Simulation summary

| Crystal | Case | Method | Remark | Activation energy Ea measured from the adsorbed state [eV] | Transition-state energy relative to the separated reactants [eV] | Reverse barrier from the adsorbed products [eV] | Overall energy barrier including desorption (largest rise from any state to a subsequent one) [eV] |
|---|---|---|---|---|---|---|---|
| α-cristobalite SiO₂(101) surface with 4.9 single silanol groups/nm² | reaction B-O-H* + GaMe3 → B-O-GaMe2* + CH4 (next cycle's ligand exchange; following O-H* + BCl3 → O-BCl2* + HCl and then O-BCl2* + H2O → O-BCl(OH)* + HCl and then O-BCl(OH)* + H2O → O-B(OH)2* + HCl; the grafted B is bonded to one O of the surface), 1.63 nm² supercell | RPBE//r2SCAN+rVV10 | r2SCAN+rVV10 missed its lab check on barriers | 0.65 | 0.79 | 1.57 | 0.79 |